First-principles data

Compound & Symmetry & System & Method & Remark & Result \\
\hline
SiH2I adsorbed on Si-terminated C54-TiSi2(111) & - & - & rev-vdW-DF2 & - & minimum bond length from adsorbed-species silicon to surface titanium 2.59 Å; minimum Si(ads)-Si(surf) bond distance 2.74 Å; minimum bond length from adsorbed-species iodine to surface silicon 2.90 Å; length of the Si–H bond in the adsorbed state 1.50 Å; length of the Si–I bond in the adsorbed state 2.69 Å \\
the reaction AlH2Br* → AlHBr* + H* on Al-terminated Al3Ti(110) & - & - & rev-vdW-DF2 & - & Al-H bond length in the transition state (breaking bond) 2.70 Å; ν$_{imag}$ of the transition state (magnitude, slab frozen) 490 cm-1; q$_{ads}$(TS), net Bader charge -1.40 e; ΔE$_{ZPE}$‡ for the forward reaction -0.08 eV \\
a-HfO$_{2}$ with an OH site density of 6.7 sites/nm² & - & reaction O-H* + MoCl5 → O-MoCl4* + HCl at a full inhibitor layer of acetic acid (bound by AcOH + OH* → C2H3O2* + H2O; 6.7 per nm²), less one molecule per cell,, cell footprint 1.19 nm² & r2SCAN+rVV10 & not checked against measurements; a surface atom is drawn up, over an unknown barrier; one patch of a glass that a learned potential made; other bonds change too & reaction energy from the separated reactants to the adsorbed products -1.50 eV; reaction energy between isolated reactants and isolated products -1.05 eV \\
bulk Si (Fd-3m) containing Al_Si defects at a site fraction of 1.56% (7.7×10²⁰ cm⁻³) & - & periodic charge-neutral doping, pristine r2SCAN lattice constants, SOC not included & HSE06 on r2SCAN geometries & this method missed its lab check & optical effective mass m*$_{opt}$ (undoped host, rigid bands, same hole concentration) 0.370 m_0; bare plasma energy for the same number of holes in the rigid bands of the undoped host 1.70 eV \\
molybdenum & Im$\bar{3}$m & strained along the (100) plane normal, no lateral cell relaxation & RPBE & not checked against measurements; in r2SCAN an instability sets in before the peak & uniaxial-strain ideal strength σ$_{ideal}$ at the first Cauchy stress maximum 41.4 GPa; nominal tensile strain at the stress maximum 24 % \\
hydroxyl-terminated wurtzite ZnO(0001) with bridging OH at a surface density of 5.6 nm⁻² & - & Cl atom (bonded to Zn of the surface; accepting an H bond from O) of reacted SiCl4 (split into Cl3Si (on O) and Cl (on Zn)), at a coverage of 0.92/nm² & PBEsol ΔSCF on r2SCAN+rVV10 geometries & not checked against measurements; the slab has an unscreened polarization field; other products may be lower & chemical shift ΔE$_{b}$ of the chlorine 2p3/2 binding energy relative to chlorine bonded to silicon in SiCl$_{4}$ vapour -5.38 eV \\
otherwise H-covered GaN(0001) & - & reaction C2H5* → H* + C2H4(g) (β-hydride elimination; the group's β H atom goes to a surface Ga atom that is two bonds from its site) at two neighbouring top atoms (Ga-C2H5 and Ga-H), H on three top atoms in four, 1.05 nm² cell & r2SCAN+rVV10 & - & change in activation barrier due to zero-point energy -0.13 eV; ZPE contribution to the reaction energy, taken to the separated products -0.18 eV \\
product complex of the gas-phase reaction Si(CH3)2(N(CH3)2)2 + Si(OCH3)(OSiH3)3 → Si(CH3)2(OCH3)(N(CH3)2) + Si(OSiH3)3(N(CH3)2) & - & singlet; second reactant: a molecular model of a methoxy group; surface modeled: silica & ωB97X-D3(BJ) & - & Si–N distance (bond broken in the reaction) 4.22 Å; Mayer bond order of the Si–N bond broken in the reaction 0.00; Si–O distance (bond broken in the reaction) 3.39 Å; Mayer bond order of the Si–O bond broken in the reaction 0.00; Si-O internuclear distance for the bond formed in going from reactants to products 1.66 Å; Mayer bond order for the silicon–oxygen bond established in the course of the reaction 1.03 \\
amorphous ternary oxide containing indium and zinc in a mole ratio of 1 to 2 & - & O atom (bonded to 2 In and 1 Zn; 2.57 Å from the defect) at an O vacancy (charge 0; the missing O was bonded to 3 In and 1 Zn; nearest metals In at 1.2 Å, Zn at 2.1 Å, In at 2.3 Å, In at 3.1 Å and In at 3.2 Å) & DFT (r2SCAN) & such values missed their lab check; a learned potential made the glass; the structure isn't a minimum in HSE06; the sign means little, as η is near 1 & C_Q(¹⁷O) 3.95 MHz; quadrupole asymmetry parameter η 0.98 \\
P impurity at the (11$\bar{2}$4) symmetric tilt boundary with [1$\bar{1}$00] tilt axis in hexagonal close-packed Ru & - & one solute per 0.65 nm² of boundary area & DFT-PBEsol & only its sign in r2SCAN was checked against measurements & Rice-Wang change in work of separation per solute atom, solute at its most stable site on either fracture surface (negative if embrittling) -1.13 eV \\
gas-phase dissociation AlMe(NMe2)2⁺ → Al(NMe2)2⁺ + CH3 & - & - & ωB97M-V//ωB97X-D3(BJ) & not checked against measurements & dissociation energy D_0 2.35 eV \\
hydrogen on oxygen's site in a stack of monoclinic HfO$_{2}$(010) sandwiched between W(110) electrodes & - & d = 1.5 Å from the electrode's outermost plane, interface 1, 1 Hf + 2 W coordination, 9.4×10¹³ cm^-2 & DFT (r2SCAN) & one site in one model; includes another atom's leaving its site; only its sign was checked against measurements & ΔSBH for electrons (positive = increase in effective work function) -0.02 eV \\
H$_{2}$O* + Cl* -> HCl* + OH* on Co/Si-terminated CoSi (100) & - & - & r2SCAN+rVV10//rev-vdW-DF2 & the same calculation in rev-vdW-DF2 missed its lab check; only an estimate, as no saddle converged; the slab's lower magnetic state isn't used & barrier height from the separately adsorbed reactants 0.57 eV \\
cyclo[C(CHC)CCHCHCH] adsorbed on Ir(111) & - & - & rev-vdW-DF2 & this method missed its lab check & formation energy relative to CH$_{4}$(g) and H$_{2}$(g) 7.14 eV \\
ionizing collision of an electron with a free MoCl$_{6}$ molecule producing MoCl$_{5}$ + Cl⁺ + 2e & - & - & PBE0-D3(BJ)//ωB97X-D3(BJ) & not checked against measurements & thermodynamic energy threshold E$_{thr}$ at 0 K 14.28 eV \\
non-crystalline In–Ga–Zn oxide with [In]:[Ga]:[Zn] = 4:2:3 & - & In atom (bonded to 6 O; 2.85 Å from the defect) at interstitial H (charge +1; as a hydroxyl; nearest metals Zn at 2.3 Å, Zn at 2.4 Å, In at 2.7 Å, In at 2.8 Å and Ga at 2.9 Å) & DFT (r2SCAN) & such values missed their lab check, which had only other elements; a learned potential made the glass; the structure isn't a minimum in HSE06; includes a lasting rearrangement of the glass & indium-115 quadrupolar coupling C_Q 207 MHz; quadrupole asymmetry parameter η 0.38 \\
Sn in place of one Ni atom 4.4 Å below the Ni-terminated δ-Ni2Si(100) surface & - & axes b < a < c & rev-vdW-DF2 & this method missed its lab check on pure metals; the clean slab may be magnetic & substitution energy (Sn taken from solid α-Sn, Ni returned to ferromagnetic solid Ni) 3.05 eV \\
amorphous SiO2 with 4.1 OH per nm² & - & Cl atom (in Cl2Hf; bonded to Hf; one of 2 alike) of the adsorbed product of the step O-H* + O-HfCl3* → (O)2HfCl2* + HCl (earlier: HfCl4 binds at O-H and loses Cl as HCl), coverage 0.69 per nm² & r2SCAN ΔSCF on r2SCAN+rVV10 geometries & not checked against measurements; one small patch, and a learned potential made the glass; the surface is metastable, as it has a lower form; the product may have lower forms & chemical shift ΔE$_{b}$ of the chlorine 2p3/2 binding energy relative to chlorine bonded to hafnium in HfCl$_{4}$ vapour -0.77 eV; Cl 2p3/2 binding-energy shift excluding final-state relaxation, relative to Cl bound to Hf in gaseous HfCl$_{4}$ -0.31 eV; Cl 2p3/2 core-level shift minus its initial-state part, relative to Cl bonded to Hf in gas-phase HfCl$_{4}$ -0.46 eV \\
non-crystalline In–Ga–Zn oxide with [In]:[Ga]:[Zn] = 2:2:1 & - & In atom (bonded to 6 O at 2.12 to 2.27 Å), defect-free, melt-quenched sample 1 & LAK on r2SCAN geometries & such values missed their lab check, which had only other elements; a learned potential made the glass & indium-115 quadrupolar coupling C_Q 165 MHz \\
dihafnium silicide & I4/mcm & - & DFT-PBEsol & not checked against measurements & S$_{F}$, summed over both spins 16.4 Å⁻²; average carrier speed at the Fermi level 5.01 ×10⁵ m/s; density of states at the Fermi level 0.431 states/(eV atom) \\
zirconium(III) nitride & Fm$\bar{3}$m & (1 0 0) face, bulk cleaved between layers separated by 2.29 Å, 16.1 Å slab with Zr and N in each outermost layer, after relaxation in the 1×1 cell, N lying 2.32 Å inward of the outermost atom & DFT (r2SCAN) & - & z − z$_{bulk}$ (z along the outward surface normal) 0.02 Å; lateral displacement relative to the bulk-terminated position 0.00 Å; net Bader charge -1.97 e; d$_{min}$(N-Zr) 2.152 Å \\
the reaction CH3C(CH2)CH3* → CH3C(CH2)CH2* + H* on N/Ti-terminated TiN(100) & - & - & harmonic transition-state theory on rev-vdW-DF2 & this method missed its lab check on barriers & log10(k$_{1}$/s⁻¹), forward step, T = 200 °C 1.0; log10(k$_{1}$/s⁻¹), forward step, T = 300 °C 2.9; log10(k$_{1}$/s⁻¹), forward step, T = 400 °C 4.2; log10(k$_{rev}$/s⁻¹) at 300 °C, per site at unit coverages 6.5; log10 of the reactive sticking coefficient at 300 °C -8.3 \\
V_O defect in amorphous Ga$_{2}$O$_{3}$ & - & realization no. 8 of the 180-atom cell & HISS + transition-state theory with r2SCAN prefactors & a learned potential made the glass; not checked against measurements; the highest saddle's energy is only estimated & activation energy for defect diffusion (charge +2, 100–400 °C) 1.58 eV; log10 of the pre-exponential factor of the diffusion coefficient in cm²/s, q = +2, from 100 to 400 °C -1.7 \\
rutile TiO2 with 2 Al for Ti and 1 O vacancy in 16 formula units & - & lowest arrangement found, (110) film at 0% biaxial strain, space group Fmm2, the ideal rutile cell's axes a ≤ b, single domain at 0 K and fixed strain & r2SCAN+rVV10 with PBEsol's Born charges and ε∞ & this method missed its lab check; functionals disagree on whether it's polar; for one orientation of the dopants; the cell is polar, so this may be a frozen ferroelectric's response; undoped rutile TiO2 comes out much too soft & relative permittivity normal to the film between −1 and +1 MV/cm 102; P$_{ind}$ normal to the film (E = 1 MV/cm, stiffer sense) 7.88 μC cm⁻²; out-of-plane energy storage density at 1 MV/cm (stiffer polarity) 3.47 J/cm³ \\
oxygen vacancy (V_O) close to the interface between amorphous Al$_{2}$O$_{3}$ and amorphous InGaZnO$_{4}$ & - & 5.1 Å into the amorphous Al2O3 from interface 2, total charge 0, reaction: the O vacancy + H2 → 2 H on its cations & RPBE & one path at one site in one model; not checked against measurements & initial-state energy relative to the isolated neutral site and gas-phase H$_{2}$ 1.25 eV; apparent reaction barrier measured from the isolated neutral site and gaseous H$_{2}$ 1.90 eV; energy change from the isolated neutral site and gaseous H$_{2}$ to the final state 0.37 eV \\
amorphous form of InGaZnO$_{4}$ & - & O vacancy holding one H (charge 0; as H on metal; the missing O was bonded to 2 In and 1 Ga; nearest metals Ga at 2.1 Å, Ga at 2.3 Å, In at 2.5 Å, In at 2.7 Å and In at 3.4 Å) & hybrid DFT (HSE06) & not checked against measurements; a learned potential made the glass; it may ionize in a larger cell & energy above the average of the two neighbouring charge states (positive values indicate a form that is never stable) 0.75 eV \\
B2 ScCd & Pm$\bar{3}$m & r2SCAN-optimized geometry & DFT-PBEsol & - & areal ballistic conductance for transport normal to the (001) plane 0.593 ×10¹⁵ S/m²; areal ballistic conductance for transport normal to the (110) plane 0.671 ×10¹⁵ S/m²; areal ballistic conductance for transport normal to the (111) plane 0.688 ×10¹⁵ S/m² \\
single copper adatom on a bare GaAs(110) surface & - & - & r2SCAN+rVV10 & this method missed its lab check on barriers; the adatom is metastable, as it's lower once it enters or rearranges the surface & activation energy for adatom hopping along the easiest direction 0.125 eV; hopping diffusion barrier E$_{hop}$ along the next-easiest direction after the easiest 0.921 eV \\
activated complex in the gas-phase conversion of HfI$_{4}$ and Si(OH)(CH$_{3}$)(OSiH$_{3}$)$_{2}$ into Hf(OSi(CH$_{3}$)(OSiH$_{3}$)$_{2}$)I3 and HI & - & singlet path; second reactant: a molecular model of a silanol beside a methyl; surface modeled: a low-k organosilicate & ωB97X-D3(BJ) & another of the model's groups binds in the highest saddle, which may lie too low & absolute value of the imaginary frequency 661 cm-1; length of the additional Hf-Si bond between the two reactants 3.49 Å; Mayer bond order (MBO) of the additional Hf–Si bond linking the reactants 0.14; length of the additional Hf-H bond between the two reactants 2.26 Å; Mayer bond order (MBO) of the additional Hf–H bond linking the reactants 0.20; net Hirshfeld charge on the first reactant moiety 0.06 e \\
Cd-doped monoclinic HfO$_{2}$ (P21/c) with Cd on 9.38% of cation sites and charge-compensating vacancies on 4.69% of O sites & - & zero stress, one Hf$_{29}$Cd$_{3}$O$_{61}$ special quasirandom structure (SQS) & HSE06 on r2SCAN+rVV10 geometries & not checked against measurements & energy of the highest filled state with respect to the polar Pca2_1 phase's, with the anions as the alignment reference -0.12 eV; CBM relative to the polar Pca21 phase's CBM, anion-aligned 0.10 eV \\
gas-phase reaction SnCl3(OMe) → SnHCl3 + HCHO & - & - & transition-state theory on PBE0-D3(BJ) & not checked against measurements & log10 of the high-pressure-limit unimolecular rate constant k∞ in s⁻¹ at 200 °C -11.7; log10 of the high-pressure-limit unimolecular rate constant k∞ in s⁻¹ at 300 °C -7.4; log10 of the high-pressure-limit unimolecular rate constant k∞ in s⁻¹ at 400 °C -4.3 \\
the gas-phase reaction Li(NEt2) → Li + NEt2 & - & - & PBE0-D3(BJ) & not checked against measurements & BDE at 298 K 229.2 kJ/mol; entropy change of the reaction at 298 K and 1 bar 121 J/(mol K) \\